Simulation summary

DFT-r2SCAN run on tetragonal Zr-Pt-Ag-Au compound Zr₈Pt₂AgAu [I4/mmm, No. 139] (remark: without LO-TO splitting) finished: highest Γ-point phonon frequency = 233 cm⁻¹
PET-MAD-S 1.6 (machine-learned potential) run on monoclinic In₃Ga₂P₂As₃ [C2, No. 5], lattice parameters set to In₃Ga₂P₂Sb₃ values (remark: without LO-TO splitting) finished: highest Γ-point phonon frequency = 284 cm⁻¹
DFT-r2SCAN run on BaCuGa [P4/nmm] (remark: doubtful: it relaxed to a cell whose proportions differ from the given one's by over 8%; without LO-TO splitting) finished: highest Γ-point phonon frequency = 208 cm⁻¹
SevenNet-0 (machine-learned potential) run on tetragonal Al-Ti-Pt compound AlTiPt₆ [P4/mmm, No. 123] (remark: without LO-TO splitting) finished: highest Γ-point phonon frequency = 204 cm⁻¹